{"formula": "Mn diffusion along the coincidence interface of Cu(111) with Ta-terminated WC-type TaN(0001)", "case": "matched at 4:3 surface cells, rotated by 30°, TaN strained by -0.6% and -0.6%", "xc": "GGA-PBEsol", "remark": "the same calculation in r2SCAN missed its lab check; an idealized interface", "Mn_Cu–V_Cu pair migration barrier along [-101] [eV]": 0.58, "Mn_Cu–V_Cu pair migration barrier along [1-21] [eV]": 0.58}